| Crystal | Space group | System | Theory | Remark | Result |
|---|---|---|---|---|---|
| (0001)-oriented α-quartz SiO2 with 2 F in place of each of 2.8 O atoms per nm² of its originally bare, siloxane-bridged surface | - | removal of one surface atom as SiF4(g), 1.44 nm² surface cell | r2SCAN+rVV10 | not checked against measurements; a rebuilt layer, which a real surface needn't reach; an upper bound | removal energy (at the easiest site found, with any ligands taken from the surface) 1.68 eV |
| the reaction chain-C6* → 2 CCC* on Rh(111) | - | chain-C6: a chain of bare carbon atoms | rev-vdW-DF2 | the surface itself rearranges | C-C distance in the transition state (breaking bond) 2.05 Å; magnitude of the transition state's imaginary frequency (rigid slab) 408 cm-1; net Bader charge on the adsorbate in the transition state -1.24 e; zero-point correction to the forward barrier -0.05 eV |
| gas-phase reaction e + VOCl3 → VCl3 + O⁺ + 2e | - | - | CCSD(T)//ωB97X-D3(BJ) | not checked against measurements; a large triples correction | thermochemical threshold energy at 0 K 19.53 eV |
| Ru2Si | #62 | isolated [100] nanowire with a diameter of 0.43 nm, made, longitudinal transport at 300 K, one 6-atom Ru4Si2 unit per period | PBEsol on rescaled r2SCAN geometries | not checked against measurements | ballistic conductance 1.68 G₀; ballistic conductance per cross-sectional area 0.886 ×10¹⁵ S/m²; ratio to the bulk's ballistic conductance per area 1.72; ratio to the bulk's conductivity (at the same constant relaxation time) 2.70; share of the ballistic conductance in the majority spin channel 58 % |
| gas-phase silylation reaction MoCl5 + SiH2Cl2 → Mo(SiHCl2)Cl4 + HCl | - | - | ωB97X-D3(BJ) | - | Mo-Cl distance (reacting bond in the first reactant) 2.28 Å; Mo-Cl Mayer bond order (reacting bond in the first reactant) 1.13; Hirshfeld charge on the Mo in the first reactant 0.65 e; H-Si distance (reacting bond in the second reactant) 1.47 Å; H-Si Mayer bond order (reacting bond in the second reactant) 0.94 |
| Si-I | - | complex of a vacancy and a substitutional B atom, most stable configuration of each charge state | r2SCAN | - | lowest principal value of the elastic dipole (positive if it expands the crystal) (charge +1, Fermi level at the valence band top) -14.6 eV; middle principal value of the elastic dipole (positive if it expands the crystal) (charge +1, Fermi level at the valence band top) -14.6 eV; highest principal value of the elastic dipole (positive if it expands the crystal) (charge +1, Fermi level at the valence band top) -1.4 eV |
| otherwise clean Si0.75Ge0.25(001)-2×1, strained to the lattice of Si (−1.0%) | - | reaction Cl* + H* → HCl(g) (recombinative desorption) at neighbouring atoms of two dimers in one row (Si-Cl and Si-H), 2.36 nm² cell | transition-state theory on HSE06-D3(BJ)//r2SCAN+rVV10 | r2SCAN+rVV10 missed its lab check on barriers; one random arrangement of the alloy; the products lie above the transition state; the saddle may be that of another motion | log10 of the rate constant of crossing the barrier in s⁻¹ (400 °C) -2.1; log10 of the rate constant of crossing the barrier in s⁻¹ (600 °C) 1.7; log10 of the rate constant of crossing the barrier in s⁻¹ (800 °C) 4.1; log10 of the rate constant of crossing the barrier in s⁻¹ (1000 °C) 5.8 |
| non-crystalline Si3N4 with 4.3 surface NH2 and 4.3 surface NH per square nanometer | - | reaction Co(CO)3(NO) → Co(CO)2(NO)* + CO, 1.16 nm² surface unit cell, gas-phase pressure of 10 Pa | transition-state theory on ωB97M-V//r2SCAN+rVV10 | not checked against measurements; its edge-sharing tetrahedra may be unusually reactive; its electronic state is in doubt; one patch of a glass that a learned potential made; the slab has a lower form | Arrhenius activation energy of desorption of the gaseous product (250 °C) 0.14 eV; log10 of the rate constant of desorption of the gaseous product in s⁻¹ (250 °C) 12.5 |
| Ir | #225 | fully relaxed (111)[1-10] shear deformation | r2SCAN | past the first instability in r2SCAN | true shear stress (at 12.2% shear strain) 21.5 GPa; true shear stress (at 14% shear strain) 22.5 GPa; true shear stress (at 15.8% shear strain) 22.3 GPa; true shear stress (at 17.5% shear strain) 21.2 GPa |
| Zr2Si | #140 | off-stoichiometric, +0.2 at.% Si | RPBE + transition-state theory with r2SCAN vibrations | the same calculation in r2SCAN missed its lab check on diffusion in compounds; a lower path may exist | Arrhenius activation energy at 300 °C of the net-transport (not tracer) diffusivity of Si (in the basal plane) 3.54 eV; log10 of the net-transport (not tracer) diffusivity of Si in cm²/s at 100 °C (in the basal plane) -49.5; log10 of the net-transport (not tracer) diffusivity of Si in cm²/s at 300 °C (in the basal plane) -32.8; log10 of the net-transport (not tracer) diffusivity of Si in cm²/s at 400 °C (in the basal plane) -28.2 |
| clean Ru(0001) surface | - | band of the umbrella of CH3 bonded to C (one mode per cell) at the reacting site after the step EtSH → SEt* + H* (EtSH dissociates at a bond to H), cell area 1.0 nm² | r2SCAN+rVV10 | such values missed their lab check in r2SCAN+rVV10; the product may have lower forms | harmonic wavenumber 1390 cm-1 |
| bare anatase TiO2(101) | - | ordered monolayer of the phosphonic acid C11H25O3P (R-PO(OH)2 → RPO3H* + H*, R = undecyl, H* on a surface anion), 3.45 molecules per nm², 2 per cell | r2SCAN+rVV10 on rev-vdW-DF2 geometries | this kind of calculation missed its lab check; such changes were mostly too negative | change in work function on coating (the step in the vacuum level, with no band bending) -1.31 eV |